formula	symmetry	functional	result
Mg3PBrI2	Pm	PBEsol	polycrystalline shear modulus in the Voigt-Reuss-Hill approximation 7.80 GPa; E_VRH 20.49 GPa; Hill-averaged Poisson ratio 0.314; longitudinal acoustic velocity (polycrystalline average) 2.996 km s⁻¹; isotropic aggregate V_S 1.561 km s⁻¹
PbMnF6	R-3m	PET-OMat-S (machine-learned potential)	polycrystalline shear modulus in the Voigt-Reuss-Hill approximation 10.46 GPa; E_VRH 29.50 GPa; C11 59.89 GPa; C12 49.02 GPa; C13 42.13 GPa; C33 126.7 GPa
AgAuCuVTe4	P222	PET-MAD-S 1.6 (machine-learned potential)	polycrystalline shear modulus in the Voigt-Reuss-Hill approximation 10.73 GPa; E_VRH 28.32 GPa; frequency of the highest optical mode at Γ in the computed cell 260.7 cm-1; ΔE_mix vs. P-42m Ag2CuVTe4 and P-42m Au2CuVTe4 -2.408 meV per atom; Hill-averaged Poisson ratio 0.320; longitudinal acoustic velocity (polycrystalline average) 2.490 km s⁻¹
YPtPdIn	F-43m	PET-OMat-S (machine-learned potential)	polycrystalline shear modulus in the Voigt-Reuss-Hill approximation 16.38 GPa; E_VRH 46.89 GPa; C11 128.6 GPa; C12 105.3 GPa; C44 20.57 GPa; Hill-averaged Poisson ratio 0.431
LiAgGa2Te4	I-4	PET-OMAD-S (machine-learned potential)	polycrystalline shear modulus in the Voigt-Reuss-Hill approximation 15.29 GPa; E_VRH 40.20 GPa; frequency of the highest optical mode at Γ in the computed cell 332.6 cm-1; ΔE_mix vs. I-42d LiGaTe2 and I-42d AgGaTe2 -0.929 meV per atom; Hill-averaged Poisson ratio 0.315; longitudinal acoustic velocity (polycrystalline average) 3.246 km s⁻¹
Cd2Hg2SeSTe2	Pm	PET-OMat-S (machine-learned potential)	polycrystalline shear modulus in the Voigt-Reuss-Hill approximation 13.44 GPa; E_VRH 36.20 GPa; frequency of the highest optical mode at Γ in the computed cell 229.2 cm-1; ΔE_mix vs. Pm CdHgSeTe and Pm CdHgSTe 4.817 meV per atom; Hill-averaged Poisson ratio 0.346; longitudinal acoustic velocity (polycrystalline average) 2.999 km s⁻¹
Cs2K3NaH4Cl2	C2	PBEsol	polycrystalline shear modulus in the Voigt-Reuss-Hill approximation 4.11 GPa; E_VRH 11.14 GPa; Hill-averaged Poisson ratio 0.356; longitudinal acoustic velocity (polycrystalline average) 2.852 km s⁻¹; isotropic aggregate V_S 1.349 km s⁻¹
AgZnInS3	Cm	PET-OMat-S (machine-learned potential)	polycrystalline shear modulus in the Voigt-Reuss-Hill approximation 19.21 GPa; E_VRH 51.72 GPa; Hill-averaged Poisson ratio 0.346; longitudinal acoustic velocity (polycrystalline average) 4.245 km s⁻¹; isotropic aggregate V_S 2.058 km s⁻¹; Debye temperature from elastic wave velocities 240.5 K
FrCs2I2Br	Cm	PET-MAD-S 1.6 (machine-learned potential)	polycrystalline shear modulus in the Voigt-Reuss-Hill approximation 3.60 GPa; E_VRH 9.43 GPa; Hill-averaged Poisson ratio 0.309; longitudinal acoustic velocity (polycrystalline average) 1.804 km s⁻¹; isotropic aggregate V_S 0.948 km s⁻¹; Debye temperature from elastic wave velocities 82.12 K
TaNbAs2P2	Cm	r2SCAN	polycrystalline shear modulus in the Voigt-Reuss-Hill approximation 109.2 GPa; E_VRH 264.3 GPa; Hill-averaged Poisson ratio 0.211; longitudinal acoustic velocity (polycrystalline average) 6.147 km s⁻¹; isotropic aggregate V_S 3.722 km s⁻¹; Debye temperature from elastic wave velocities 475.8 K
PbSi4C	Imm2	PET-OMat-S (machine-learned potential)	polycrystalline shear modulus in the Voigt-Reuss-Hill approximation 34.50 GPa; E_VRH 90.59 GPa; Hill-averaged Poisson ratio 0.313; longitudinal acoustic velocity (polycrystalline average) 5.197 km s⁻¹; isotropic aggregate V_S 2.713 km s⁻¹; Debye temperature from elastic wave velocities 335.3 K
CsGaCl3	P-1	PBEsol	polycrystalline shear modulus in the Voigt-Reuss-Hill approximation 2.96 GPa; E_VRH 7.88 GPa; Hill-averaged Poisson ratio 0.332; longitudinal acoustic velocity (polycrystalline average) 1.974 km s⁻¹; isotropic aggregate V_S 0.990 km s⁻¹; Debye temperature from elastic wave velocities 102.0 K